First-principles data

Within PET-MAD-S 1.6 (machine-learned potential), neutral antisite Ru on the Rh sublattice (Ru(Rh)) (site 1 of 2) in orthorhombic RuRh3Al4 (Pmmm, #47) (32-atom cell, from the pure elements) is found to have a formation energy E_f of 0.70 eV.

monoclinic BaPt2InSn (P21/m, #11) was studied in GGA-PBEsol (remark: without LO-TO splitting), where its highest optical phonon frequency at Γ equals 177 cm⁻¹.

A neutral O-site vacancy (V(O)) (site 5 of 6) in a sheet of HBiSe2O6 (30-atom cell) was studied in r²SCAN+D3(BJ) (remark: doubtful), where its E_vac − E_CBM equals 2.44 eV.

As substituting for O (next to 1 Bi and 2 Mg) in MgBi2O4 (C2/m) (1 in 16) was studied in optB86b-vdW, where its net spin magnetization integrated over the cell equals 0.999 μB and its highest spin magnetic moment among all atomic sites equals 0.306 μB.

Within B3LYP, rhombohedral SrLa2HfO6 (R3, #146) is found to have a computed largest Eg near the Fermi energy of 6.144 eV and a computed energy gap between occupied and unoccupied states of 6.144 eV.

Within r²SCAN+rVV10, tetragonal Fe13Ir3 (P4/mmm, #123) is found to have a N(E) within ~0.4 eV of EF of 0.550 states/eV per atom, a spin polarization near EF of -34.16 % and a highest spin magnetic moment among all atomic sites of 2.992 μB.

Within r²SCAN, a (10-10) slab of Mo2Zn (about 12 Å thick ({211} on the underlying cubic axes)) is found to have a work function Φ of 3.87 eV.

The (110) surface of Sc4Rh3Cu (P4/mmm) (11.2 Å film) was studied in GGA-PBEsol, where its E_surf equals 1.68 J/m².

Within HISS, a (0001) slab of V2Ru (about 13 Å thick ({111} on the underlying cubic axes), with Nb for the outermost V) is found to have a work function Φ of 3.45 eV.

Sn substituting for V in VSe (Cmcm) (1 in 16) was studied in PBEsol+DMFT, where its maximum PM-phase persistent d-shell moment equals 2.926 μB and its max. instantaneous d moment equals 3.078 μB.

tetragonal AuCu2(0 0 1) surface (I41/amd, #141) (11.5 Å film) was studied in r²SCAN+rVV10+SOC, where its E_surf equals 1.52 J/m².

A 2D sheet of monoclinic Mo2SeTe3 (Pm, #6) (2 layers) was studied in HSE06+D3(BJ), where its computed band gap equals 0.00 eV.

The (11-20) surface of Ba2H3I (P-3m1) (4.4 Å film) was studied in HSE, where its slab thickness between the outermost nuclei equals 2.549 angstrom and its minimum distance between any two atoms equals 2.570 angstrom.

SnHg3Se4 (Pmn21) was studied in HSE, where its computed band gap equals 1.23 eV.

Within HSE12s, tetragonal ScZrP2(1 1 0) surface (P4/mmm, #123) (10.5 Å film) (remark: doubtful) is found to have a work function Φ of 3.59 eV.

trigonal GaBNP (P3m1, #156) was studied in HSE, where its unit-cell edge length a equals 3.183 angstrom, its unit-cell parameter c equals 5.353 angstrom, its calculated density equals 4.436 g/cm³, its mean distance to the closest neighbouring atom equals 1.773 angstrom and its minimum distance between any two atoms equals 1.576 angstrom.